DFT results

An ordered alloy formed by replacing 1 out of every 8 N atoms with O in AlN (aluminum nitride) (space group P63mc) (neutral wurtzite-based Al8N7O cell of symmetry P1, uniaxial tensile stress along [0001], transverse and shear stresses relaxed) was studied in DFT (r2SCAN) (remark: the cell distorts with no load, and only one orientation of that was followed; a metastable form, as the cell has a lower one with no load), where its tensile stress (true) at 13.3% extension equals 36.3 GPa and its tensile stress (true) at 13.6% extension equals 36.4 GPa.
Within DFT-PBEsol, an ordered alloy with Sc on 1 of 16 W sites in W (space group Im-3m) (neutral W15Sc cell of symmetry Pm-3m, in tension along [100], other stresses relaxed) is found to have a tensile stress (true) at 1% extension of 3.88 GPa, a tensile stress (true) at 2.5% extension of 9.27 GPa, a tensile stress (true) at 5% extension of 16.9 GPa, a tensile stress (true) at 7.5% extension of 22.5 GPa, a tensile stress (true) at 10% extension of 26.1 GPa and a tensile stress (true) at 12.5% extension of 28.6 GPa.
CdSe (cadmium selenide) (space group F-43m) (tensile loading in the [110] direction, uniaxial stress state) was studied in DFT-PBEsol, where its tensile stress (true) at 15% extension equals 5.01 GPa, its tensile stress (true) at 17.5% extension equals 5.23 GPa, its tensile stress (true) at 20% extension equals 5.24 GPa, its tensile stress (true) at 21.2% extension equals 5.19 GPa and its tensile stress (true) at 22.5% extension equals 4.82 GPa.
An ordered alloy formed by replacing 1 out of every 16 Mo atoms with As in Mo (molybdenum) (space group Im-3m) (uncharged Mo15As ordered cell, symmetry Pm-3m, pulled along [100] under uniaxial stress) was studied in DFT-PBEsol, where its tensile stress (true) at 13.8% extension equals 23.6 GPa and its tensile stress (true) at 15% extension equals 22.6 GPa.